With r²SCAN+rVV10, we obtain for the reaction Ru(EtCp)(dmpd) → C14H19Ru* + H* (by C-H scission; Ru(EtCp)(dmpd) = (2,4-dimethylpentadienyl)(ethylcyclopentadienyl)ruthenium) at a full inhibitor layer of (dimethylamino)trimethylsilane (bound by SiMe3(NMe2) → SiC5H14N* + ½ H2; 1.9 per nm²), less one molecule per cell, on pristine Ru(0001) (simulation cell cross-section 1.57 nm²) (remark: an unconfirmed saddle) a transition-state C–H distance (reacting atoms) of 1.51 Å, a transition-state H–Ru distance (reacting atoms) of 1.66 Å and a transition-state C–Ru distance (reacting atoms) of 2.07 Å.